Calculated properties

Compound; Space group; Theory; E_above_hull [meV atom⁻¹]; Atomisation energy per atom [eV per atom]; Crystal density [g/cm^3]; E_form (SOC) [eV per atom]
KLiHg2Cl6; R-3; r2SCAN+rVV10; 41; 2.56; 3.94; -1.359